In3GeO6 (space group Cmc21), neutral Ge-on-In antisite (5-fold site), 40-atom cell by PBEsol => density of states within about 0.4 eV of the Fermi level 0.086 states/eV per atom
Mg3Zn4O7 (space group C2), neutral v_O defect (site 2 of 4), 28-atom cell, from the pure elements by vdW-DF (remark: doubtful: it includes the strain energy of another functional's geometry) => formation energy 4.27 eV
ordered Zr0.5Ti0.5TaN2 (space group Pmm2), Nb_Zr defect, under -1% of biaxial strain in the (001) plane (on the ordered crystal's own axes), 1 in 4 by PBEsol => substitution energy 0.90 eV
ordered Sc4AsSe2.5S0.5 (space group Immm) by PET-OMAD-S (machine-learned potential) => volume 19.4 Å³ per atom
LiNb3O8 (space group P21/m), Zn substituting for Li, 1 in 4 by LDA (remark: doubtful: it includes the strain energy of another functional's geometry) => substitution energy 2.06 eV
Pt5Pd (space group P4/mmm), Cd substituting for Pd, 1 in 4 by SG4 => density of states within about 0.4 eV of the Fermi level 1.471 states/eV per atom
Ti2TaC2N (space group P-3m1) by WC => density of states within about 0.2 eV of the Fermi level 0.346 states/eV per atom
ordered Al0.75Ga0.25P0.25Sb0.75 (space group Pm) by LDA => calculated band gap 0.00 eV
Pd2PtSn2 (space group Cmc2_1) by PET-OMat-S (machine-learned potential) (remark: without LO-TO splitting) => highest zone-center phonon 181 cm⁻¹
MoGeSi (space group P4/nmm) by r2SCAN => lattice constant a 3.421 Å, lattice constant c 7.685 Å
SO3 (space group P21/c), Nb substituting for S, 1 in 8 by rVV10 => net spin moment of the cell 1 μB, largest spin moment on one atom 0.454 μB
La2AuGa7 (space group P-4m2), neutral Ga-on-La antisite, 30-atom cell, from the pure elements by PBEsol => formation energy 3.44 eV
Hf3Ti3GeSi2 (space group P31m), Zr_Hf defect, 1 in 9 by MVS => density of states within about 0.4 eV of the Fermi level 0.526 states/eV per atom
BaZn2 (space group Imma) by PBEsol => density of states within about 0.2 eV of the Fermi level 0.618 states/eV per atom
Fe3Pt4Ni2 (space group C2/m), (100)-oriented surface, 7.8 Å film by HSE06 => calculated band gap 0.00 eV
FeAl6 (space group Cmcm), Hf substituting for Al (site 2 of 3), 1 in 24 by r2SCAN => lattice constant a 7.462 Å, lattice constant b 6.482 Å, lattice constant c 8.632 Å, mean distance from the doped site to its 11 nearest neighbours 2.827 Å, change in volume per atom 1.650 %